DFT results

* zircon-type NbBO<sub>4</sub>(110)/yellow thallium iodide (010) interface: r2SCAN+rVV10 work of separation 0.230 J/m², shortest distance across 3.17 Å, interface dipole 0.226 eV
* orthorhombic cobalt sulfarsenide (010)/kesterite-type CZTS(100) heterointerface: r2SCAN+rVV10 with HSE06 band edges valence offset (film less substrate) -0.139 eV, conduction offset (film less substrate) 0.316 eV